When WMoN2 (space group P3m1) is calculated with PBE, the near-Fermi-level density of states (DOS, window half-width ≈ 0.4 eV) is 0.400 states/eV per atom.